Computed values

With HSE06+D3, we obtain for a sheet of SnPt2S2Se4 (C2/m) (layer count 1) an energy of cleavage of 0.28 J m⁻². Calculations on a sheet of Bi5SbS2Te7 (Cm) (N = 2 layers) with rVV10 yield an energy of cleavage of 0.41 J m⁻². Calculations on a sheet of tantalum tungsten sulfide TaWS4 (Pmmn) (N = 3 layers) with r2SCAN+D3(BJ)+SOC yield an energy of cleavage of 0.50 J m⁻². Calculations on a sheet of ordered GaTe0.25Se0.25S0.5 (Pm) (layer count 1) with PET-OMat-S+D3(BJ) (machine-learned potential) yield an energy of cleavage of 0.28 J m⁻². With rVV10, we obtain for a sheet of manganese platinum selenide MnPt2Se6 (C2/m) (N = 2 layers) an energy of cleavage of 0.44 J m⁻². With rVV10, we obtain for a sheet of Na2H6PtO6 (P-3) (N = 2 layers) an energy of cleavage of 0.63 J m⁻². Calculations on a sheet of AsSe2 (C2) (N = 2 layers) with HSE06+D3 yield an energy of cleavage of 0.22 J m⁻². Calculations on a sheet of HfZrSe3Te (C2/m) (3 layers) with rVV10 (remark: doubtful: differences from other cells or methods may come from unequal k-meshes, smearings or other settings) yield an energy of cleavage of 0.46 J m⁻².